## amorphous SiO2 with 4.1 OH per nm², reaction O-H* + WF6 → O-WF5* + HF (first ligand exchange), 1.45 nm² cell
RPBE//r2SCAN+rVV10 results
remark: r2SCAN+rVV10 missed its lab check on barriers; one patch of a glass that a learned potential made
forward barrier, largest rise from a minimum to a saddle point: 0.86 eV
transition state energy E_TS referenced to the non-interacting reactants: 1.08 eV
E_a,rev, largest minimum-to-saddle rise: 0.82 eV

## otherwise Cl-covered Ge(001) with a (2×1) reconstruction, reaction Si3H8(g) → SiH(SiH3)2* + H* (dissociative adsorption) at the two atoms of one dimer (bare Ge and bare Ge), 2.56 nm² cell
r2SCAN+rVV10 results
remark: this method missed its lab check on barriers
transition-state energy relative to the adsorbed state: 0.58 eV
relative energy of the transition state (zero = separated reactants): -0.32 eV
barrier for the reverse reaction: 1.56 eV
E_a,overall (largest energy increase from any state to a later one): 0.58 eV